First-principles data

crystal; space group; system; method; remark; result
Ag2 Be1 Ge1 Se4; I4̄, #82; Se on the Ge site (Se_Ge); DFT-HSE06; -; "(0/+) level relative to the valence band maximum 0.34 eV; (0/+) level's depth below the conduction band minimum 1.36 eV; (-/0) level relative to the valence band maximum 1.27 eV; (-/0) level's depth below the conduction band minimum 0.43 eV; (2-/-) level relative to the valence band maximum 1.51 eV; (2-/-) level's depth below the conduction band minimum 0.18 eV"
As-Te-Se glass (39 at.% Te and 21 at.% Se, balance As); -; -; r²SCAN with HSE06's shift; "a learned potential made the glass; this method failed a lab check: Tauc gap, between like materials"; computed Tauc bandgap Eg 0.905 eV
Co2 La3 Zn4; C2/m, #12; -; DFT-r2SCAN; -; mean spins by Hirshfeld partitioning (Co) 1.45 μB
In6 Ir1 Sr2; P3̄m1, #164; -; DFT-r2SCAN; -; "absolute value of the nuclear quadrupole coupling constant of iridium 149 MHz; highest nuclear quadrupole resonance frequency of iridium 74.3 MHz"
Co3 Hf2; Cmce, #64; -; r²SCAN+SOC; -; "magnetocrystalline anisotropy coefficient 0.45 MJ/m³; magnetic anisotropy ΔE 0.070 meV per magnetic atom"
Fe3 Hf5; P4/mmm, #123; -; DFT-r2SCAN; -; "spin-wave stiffness coefficient 1340 meV Å²; exchange stiffness 15 pJ/m"
2D heterostructure WSeTe/bismuth telluroiodide; -; -; r²SCAN+rVV10 with HSE06 band edges; unreliable, as it has next to no gap; CBM of WSeTe relative to BiTeI 2.095 eV
O12 Y4 Zr3; P1̄, #2; Zr interstitial (Zrᵢ); DFT-HSE06; -; "(0/+) level's depth below the conduction band minimum 0.93 eV; (-/0) level's depth below the conduction band minimum 0.36 eV"
Co-Si-B-Ta glass (19 at.% Si, 16 at.% B and 10 at.% Ta, balance Co); -; -; DFT-r2SCAN; "a learned potential made the glass; the density missed its lab check"; "mean coordination by solid-angle shells 11.645; mean bond length by solid-angle shells 2.46 Å"
Au1 Cu1 S4; P2/c, #13; Au-197 Mossbauer data; DFT-r2SCAN; -; "QS(Au) 2.89 mm/s; principal component of the electric field gradient at the gold site 26.5 ×10²¹ V/m²; η of the EFG at Au 0.40"
amorphous Ti₀.₉Zr₀.₁O₂ on gallium nitride; -; -; DFT-r2SCAN; a learned potential made the glass; "density of the dielectric 3.494 g/cc; electronic dielectric constant of the gate insulator 4.691"
Fe4 Mn1 Ti5; P4/mmm, #123; -; r²SCAN+SOC; -; "mL(Mn) with spins along the c direction 0.013 μB; μ_orb of Mn (spins ∥ a) 0.013 μB"
CaYAuS3; Cmcm; 197Au Mössbauer spectrum; DFT-r2SCAN; -; "QS(Au) 1.71 mm/s; principal component of the electric field gradient at the gold site 14.7 ×10²¹ V/m²; η of the EFG at Au 0.78"
Ba1 Mn1 Pb1 Se3; Cmcm, #63; -; r²SCAN+SOC; -; "orbital magnetic moment of manganese with spins along [0.40 1 0] 0.019 μB; orbital magnetic moment of manganese with spins along [1 −0.04 0] 0.020 μB"
C3 In2 N6; R3̄c, #167; at 300 K; DFT-r2SCAN; -; lattice thermal conductivity along the c axis within a single 100 nm grain 6.0 W/(m K)
Ag3 Au3 Mg10; P6̄2m, #189; -; DFT-r2SCAN; -; "η of the EFG at Ag 0.19; principal component of the electric field gradient at the gold site -6.01 ×10²¹ V/m²; η of the EFG at Au 0.22; absolute value of the nuclear quadrupole coupling constant of gold 79.5 MHz; highest nuclear quadrupole resonance frequency of gold 40.0 MHz"
germanium telluride (100) (Fm3̄m) grown on PZT 50/50 (110) (I4mm) [perovskite (100)]; -; -; r²SCAN+rVV10 with HSE06 band edges; -; "VBM of GeTe relative to Pb₂ZrTiO₆ 2.64 eV; CBM of GeTe relative to Pb₂ZrTiO₆ -0.21 eV"
Ca1 Se2 Sn1; P4/nmm, #129; -; r²SCAN+rVV10 shifted to the HSE06 gap; -; "direct optical absorption coefficient α at λ = 589 nm 42 per μm; ideal solar cell efficiency for a 0.5 μm thick absorber with direct absorption only 20.1 %"
Ho1 O3 V1; P2₁/c, #14; -; r²SCAN+U; -; "elastic modulus c44 98.9 GPa; elastic modulus c55 117 GPa; elastic modulus c66 83.0 GPa; elastic modulus c15 13.8 GPa; elastic modulus c25 -6.7 GPa; elastic modulus c35 1.8 GPa"
Co1 Hf1 Mn1 Ti1; P4mm, #99; -; r²SCAN+SOC; -; "mL(Hf) with spins along the c direction -0.011 μB; mL(Ti) with spins along the c direction 0.001 μB; Hf orbital moment for magnetization along [110] -0.008 μB; Ti orbital moment for magnetization along [110] -0.005 μB"
Ba2 Fe1 La1 O6; Fm3̄m, #225; -; r²SCAN+SOC; -; "O orbital moment for magnetization along [1 1 1̄] 0.002 μB; O orbital moment for magnetization along [1 1̄ 0] 0.002 μB"
Bi5 Nb3 O15; Pnc2, #30; hole-type charge carriers; r²SCAN+SOC; The holes are so heavy that they may hop rather than move in bands, which the calculation assumes; "max. power factor/τ (T = 300 K) 6.7 ×10¹⁰ W/(m K² s); max. power factor/τ (T = 600 K) 8.2 ×10¹⁰ W/(m K² s); max. power factor/τ (T = 900 K) 8.6 ×10¹⁰ W/(m K² s)"
Ge3 Na2 P3; C2/m, #12; P vacancy (V_P), site 4i at 0.25 0 0.8; DFT-HSE06; -; "(0/+) level relative to the valence band maximum 0.23 eV; (0/+) level's depth below the conduction band minimum 1.50 eV; (-/0) level relative to the valence band maximum 0.65 eV; (-/0) level's depth below the conduction band minimum 1.07 eV"
As2 Ce2 O2 Os1 Rh1; P4̄m2, #115; -; DFT-r2SCAN; -; "E_hull 0.0 meV per atom; N(EF) 0.45 per eV per atom; bare Sommerfeld coefficient 8.48 mJ/(mol K²)"
S1 Sb2 Se2; R3̄m, #166; hole-type charge carriers; HSE06+SOC; -; thermopower at 300 K for a doping level of 1e+21 cm⁻³ 44 μV/K
Cu7Ag2Au2; P-1; -; DFT-r2SCAN; -; "principal component of the electric field gradient at the gold site -11.1 ×10²¹ V/m²; η of the EFG at Au 0.67; absolute value of the nuclear quadrupole coupling constant of gold 147 MHz; highest nuclear quadrupole resonance frequency of gold 79.0 MHz"
Co3 Cr1 S4; Cm, #8; -; DFT-r2SCAN; -; "principal component of the electric field gradient at the chromium site 1.24 ×10²¹ V/m²; η of the EFG at Cr 0.96; absolute value of the nuclear quadrupole coupling constant of chromium 4.51 MHz; highest nuclear quadrupole resonance frequency of chromium 2.58 MHz"
La3 Si2 Zn2; Immm, #71; -; DFT-r2SCAN; -; "principal component of the electric field gradient at the zinc site 5.74 ×10²¹ V/m²; η of the EFG at Zn 0.36; absolute value of the nuclear quadrupole coupling constant of zinc 16.9 MHz; highest nuclear quadrupole resonance frequency of zinc 4.96 MHz; principal component of the electric field gradient at the silicon site -0.99 ×10²¹ V/m²; η of the EFG at Si 0.27"
platinum(111)/ζ-Fe2N-structured dimolybdenum carbide (101); -; -; r²SCAN+rVV10; this method failed its lab check; W_sep 4.05 J/m2
B2 Ir5 Mg2 Zn1; P4/mbm, #127; -; DFT-r2SCAN; -; "smallest principal Drude plasma energy ħω_p 4.09 eV; lowest plasmon frequency 22.07 eV"
As3 Fe2 Mn3 Rh1; Amm2, #38; -; r²SCAN+SOC; -; "mL(Fe) with spins along the c direction 0.045 μB; μ_orb of Fe (spins ∥ a) 0.035 μB; μ_orb of Rh (spins ∥ a) -0.012 μB"
fergusonite LuNbO₄; -; Cl atom occupying an O lattice site (Cl_O), site 8f at 0.17 0.29 0.66, in the growth that favours it most; r²SCAN with HSE06 band edges; further charges may be stable; formation energy E_f of the defect with charge +1 for a Fermi level at the top of the valence band -1.44 eV